r2SCAN+rVV10 run on hydroxylated (111) surface of bixbyite-type Y₂O₃, bearing 3.1 bridging OH groups per square nanometre, reaction OH* + MeSO3H → O3SMe* + H2O (surface group's replacement), 1.94 nm² slab cell (remark: the product isn't quite the equation's) finished: d_Y-O (new bond, final state) = 2.38 Å